Calculated properties

With r2SCAN ΔSCF on r2SCAN+rVV10 geometries, we obtain for a Ge atom (in Cl3Ge; bonded to 3 Cl, and to O of the surface) of reacted GeCl4 (split into Cl3Ge (on O and Zr) and Cl (on Zr)) on clean m-ZrO2(-111) (0.75 nm⁻² coverage) (remark: not checked against measurements; a 3p hole stands in for the 3d one; other products may be lower) a XPS chemical shift of Ge 3d5/2 vs. Ge bonded to 4 Cl in GeCl4(g) of -1.36 eV, a ΔBE_initial(Ge 3d5/2) vs. Ge bonded to 4 Cl in GeCl4(g) of -0.13 eV and a final-state component ΔE_final of the Ge 3d5/2 shift from Ge bonded to 4 Cl in GeCl4 gas of -1.23 eV.